Calculated properties

crystal, space group, case, method, remark, net moment [μB per atom], experiment
wurtzite-stannite Cu₂MnGeSe₄, -, -, hybrid DFT (HSE06), -, 0.62, -
L12 VPd₃, -, +0.5% biaxial strain in the (001) plane, DFT (r2SCAN), -, 0.35, -
NiTi, P31m, -, DFT-PBEsol, -, 0.00, -
Fe1 Pd2 Rh1, "I-4m2, tetragonal", -, DFT (r2SCAN), -, 1.20, -
Zr2CoAs2, P63/mmc, -, hybrid DFT (HSE06), -, 0.20, -
Cr1 Zn12, "Im-3, cubic", -, PBEsol+SOC, not the ground state, 0.20, -
HfVSnS6, Cm, -, DFT (LDA), -, 0.09, -
Co1 Pd3, "P6₃/mmc, hexagonal", -, vdW-DF2, -, 0.76, "Co1 Pd3 (phase not stated): saturation moment per atom 0.85 μB (extrapolated to 0 K and infinite field, magnetic induction)"